DFT results

| Compound | Space group | Method | Result | experimental value |
|---|---|---|---|---|
| dicopper antimonide | P4/nmm | WC | calculated band-gap energy 0.00 eV | band gap = 0 eV (a metal, no gap) |
| Pd₅PtSi₃ | Amm2 | DFT-PBE | mean density of states in a window of roughly ±0.4 eV centred on EF 0.217 states/eV per atom | - |